Task: estimate the PET-OMat-S (machine-learned potential) result for NbW (space group Pm-3m).
Answer: formation energy -0.01 eV per atom

Q: What does DFT-HSE06 give for tetragonal AgLaO (space group P4/nmm, tetragonal)?
A: The formation energy is -2.05 eV per atom.

Task: estimate the DFT-r2SCAN result for AgMg2BO4 (space group I-42m).
Answer: formation energy -2.25 eV per atom

Task: estimate the DFT-HSE06 result for hafnium molybdenum selenide (HfMoSe4) (space group C2/m) (remark: doubtful: it includes the strain energy of another functional's geometry).
Answer: formation energy -0.94 eV per atom

Q: What does rMS-RPBEl give for tetragonal InNi<sub>2</sub>Zn (space group P4/mmm, tetragonal)?
A: The formation energy is -0.13 eV per atom.

Q: What does DFT-r2SCAN give for rhombohedral Al<sub>3</sub>Ga<sub>2</sub>PN<sub>4</sub> (space group R3m, rhombohedral)?
A: The formation energy is -0.84 eV per atom.

Q: What does DFT (LDA) give for monoclinic HgNaI<sub>3</sub> (space group C2/m, monoclinic) (remark: doubtful: it includes the strain energy of another functional's geometry)?
A: The formation energy is -0.96 eV per atom.

Q: What does MS-B86bl give for orthorhombic Ru<sub>5</sub>Ta (space group Cmmm, orthorhombic)?
A: The formation energy is -0.09 eV per atom.

Task: estimate the RPA@r²SCAN result for LiNO2 (space group Amm2).
Answer: formation energy -0.82 eV per atom
In experiments on LiNO2 (phase not stated), the formation enthalpy is -372.4 kJ/mol (298 K).

Task: estimate the DFT-r2SCAN result for V2W2CN3 (space group Pmm2).
Answer: formation energy -0.61 eV per atom

Task: estimate the DFT (LDA) result for trigonal HgCd<sub>3</sub>S<sub>2</sub>Te<sub>2</sub> (space group P3m1, trigonal).
Answer: formation energy -0.40 eV per atom

Q: What does DFT-r2SCAN give for cubic BiSnBa<sub>2</sub>O<sub>6</sub> (space group Fm-3m, cubic)?
A: The formation energy is -2.24 eV per atom.